[PBEsol] Au1 Cu1 Sn1 (space group #139), +1.5% biaxial (001) strain at constant perpendicular cell length: N(E) within ~0.2 eV of E_F = 0.305 states/eV per atom, E(ε) − E(0) = 5.289 meV per atom, half-trace of the in-plane stress tensor (compression negative) = 2.961 GPa